Calculated properties

- isolated Al adatom on Ti(0001) at an A step (square microfacet): transition-state theory on r2SCAN+rVV10 with PBEsol's prefactor (remark: this method missed its lab check on barriers) periphery-diffusion hopping rate per path along the foot of the step at 25 °C 290000 s⁻¹, periphery-diffusion hopping rate per path along the foot of the step at 100 °C 8e+06 s⁻¹, periphery-diffusion hopping rate per path along the foot of the step at 250 °C 3.6e+08 s⁻¹, periphery-diffusion hopping rate per path along the foot of the step at 400 °C 2.9e+09 s⁻¹
- isolated Fe adatom on Pt(111) at an A step (square microfacet): transition-state theory on r2SCAN+rVV10 with PBEsol's prefactor (remark: this method missed its lab check on barriers; the slab's magnetism may be an artefact) periphery-diffusion hopping rate per path along the foot of the step at 25 °C 0.27 s⁻¹, periphery-diffusion hopping rate per path along the foot of the step at 100 °C 130 s⁻¹, periphery-diffusion hopping rate per path along the foot of the step at 250 °C 150000 s⁻¹, periphery-diffusion hopping rate per path along the foot of the step at 400 °C 7.7e+06 s⁻¹
- isolated Al adatom on Hf(0001) at an A step (square microfacet): transition-state theory on PBEsol (remark: the same calculation in r2SCAN+rVV10 missed its lab check on barriers) periphery-diffusion hopping rate per path along the foot of the step at 25 °C 3200 s⁻¹, periphery-diffusion hopping rate per path along the foot of the step at 100 °C 230000 s⁻¹, periphery-diffusion hopping rate per path along the foot of the step at 250 °C 3.1e+07 s⁻¹, periphery-diffusion hopping rate per path along the foot of the step at 400 °C 4.7e+08 s⁻¹